Within DFT (r2SCAN), Ti5Pt in C2/m is found to have a calculated band gap of 0.00 eV. Within DFT (r2SCAN), VTaMnGe in F-43m (remark: doubtful: a missing or small moment may come from starting with too little spin, or none) is found to have a density of states within about 0.2 eV of the Fermi level of 1.204 states/eV per atom and a mean Fermi velocity of 2.491 10⁵ m/s. Within DFT (LDA), Ti2PSe2 in R-3m (remark: doubtful: it includes the strain energy of another functional's geometry) is found to have a formation energy of -1.23 eV per atom. TiNb11 in Immm (under 4 GPa) was studied in DFT (PBEsol), where its volume equals 17.0 Å³ per atom. Sr2CoGe in R3m was studied in DFT (r2SCAN), where its density of states within about 0.2 eV of the Fermi level equals 0.967 states/eV per atom, its mean Fermi velocity equals 2.658 10⁵ m/s and its Poisson's ratio (Hill average) equals 0.345. CdGeI4 in C2/m was studied in rev-vdW-DF2, where its shear modulus (Hill average) equals 8.60 GPa, its Young's modulus (Hill average) equals 22.07 GPa and its Poisson's ratio (Hill average) equals 0.283. WTi2Si2C5 in R3m (under 2.5 GPa) was studied in DFT (PBEsol), where its volume equals 11.7 Å³ per atom. Within DFT (r2SCAN), Ti6Tl2O in Fm-3m is found to have a density of 8.080 g/cm³, a mean distance to the nearest neighbour of 2.352 Å, a lattice constant a of 8.365 Å and a mean distance from the Tl site to its 12 nearest neighbours of 2.959 Å.